Calculated properties

1. adsorbate-free amorphous InGaZnO4, reaction HfCl3* → HfCl2* + Cl* (further dissociation; following HfCl4 → HfCl3* + Cl*; the grafted Hf is bonded to three O of the surface), 1.16 nm² cell: r2SCAN+rVV10 (remark: one patch of a glass that a learned potential made; other bonds change too) d_Cl–Ga (newly formed bond, final state) 2.54 Å
2. bare β-Ga2O3(010), ligand transfer O* + SO2Cl2 → O-SO2Cl* + Cl*, which hands Cl to a top Ga atom (originally bonded to 3 O), 1.37 nm² cell: r2SCAN+rVV10 (remark: the surface is metastable, as it has a lower form) bond distance of the new Cl–Ga bond in the final state 2.25 Å, bond distance of the new S–O bond in the final state 1.50 Å